Simulation summary

crystal & symmetry & case & method & remark & result \\
\hline
TiMoSTe3 & P3m1 & neutral Te interstitial, 54-atom cell & hybrid DFT (HSE06) & - & calculated widest gap near the Fermi level 0.386 eV; calculated gap between filled and empty levels 0.386 eV \\
B33 HfPt & Cmcm & neutral Pt-on-Hf antisite, 24-atom cell & r2SCAN+SOC & - & density of states within about 0.4 eV of the Fermi level 0.500 states/eV per atom \\
BaIrSbO$_6$ & P312 & - & DFT-PBEsol & - & energy of formation -1.6 eV per atom \\
Zr6CuTe2 & P-62m & (10-10) surface, 19.7 Å film & hybrid DFT (HSE06) & - & work function 3.5 eV \\
Sr$_3$BeN$_2$O & P4/mmm & neutral Be vacancy, 28-atom cell & hybrid DFT (HSE06) & - & calculated gap between filled and empty levels 0.670 eV; net spin moment of the cell 2 μB; largest spin moment on one atom 0.550 μB \\
Sc$_4$Rh$_3$Cu & P4/mmm & neutral Cu-on-Sc antisite (14-fold site), 32-atom cell, from the pure elements & DFT-PBEsol & - & defect formation energy 1.5 eV \\
(100) Mo$_2$Ge$_3$ surface & C2/m & 11.1 Å film & hybrid DFT (HSE06) & - & calculated band gap 0.0 eV \\
(100) CuNb$_2$O$_6$ surface & P$\bar{1}$ & 3.6 Å film & PBEsol+DMFT & not the ground state & largest lasting moment of a d shell in the paramagnet 0.840 μB; largest instantaneous moment of a d shell 0.938 μB \\